Simulation summary

Crystal  Case  Method  Remark  Result
amorphous InGaZnO4 (cooled at 270 K/ps)  O atom (bonded to 1 In, 1 Ga and 2 Zn; 3.79 Å from the defect) at an O vacancy holding two H (charge 0; as two H on metals; the missing O was bonded to 2 In and 2 Zn; nearest metals Zn at 1.8 Å, Zn at 2.0 Å, In at 2.2 Å, Ga at 3.4 Å and Ga at 3.5 Å)  LAK on r2SCAN geometries  such values missed their lab check; a learned potential made the glass; includes a lasting rearrangement of the glass  ¹⁷O quadrupolar coupling constant C_Q 0.90 MHz
amorphous SiO₂ with 4.1 OH/nm²  H2 adsorbed on a full inhibitor layer of pivalic acid (bound by tBuCOOH + OH* → C5H9O2* + H2O; 2.8 per nm²), 1.45 nm² periodic slab, gas held at 10 Pa  transition-state theory on rev-vdW-DF2//r2SCAN+rVV10  r2SCAN+rVV10 missed its lab check on layers' densities and losses; one patch of a glass that a learned potential made; the slab has a lower form  log10 of the fractional coverage of physisorbed or chemisorbed intact molecules in equilibrium with the gas at 250 °C, not counting reactions -7.1